With DD-PBE0 on HSE06 geometries, we obtain for an aluminum atom occupying an indium lattice site adjacent to an aluminum atom occupying an indium lattice site in bixbyite In2O3 (Ia-3, cubic) (charge +1, spin 1/2, on the In site with 6 O at a mean 2.18 Å and the In site with 6 O at a mean 2.19 Å, about C1 symmetry, nucleus: In with 6 O at 2.13 to 2.25 Å, 3.88 Å from the atom with the most spin) (remark: the isotropic part lacks core polarization) a Fermi contact hyperfine parameter a of ¹¹⁵In of -49.6 MHz and a b(¹¹⁵In) (A∥ = a + 2b) of 1.86 MHz. Calculations on the product complex of the gas-phase protolysis MgCp2 + HCOOH → Mg(HCOO)Cp + CpH (S = 0) with r2SCAN-D4//ωB97X-D3(BJ) (remark: not checked against measurements) yield a H − H(separated reactants) at 298 K of -99.4 kJ/mol.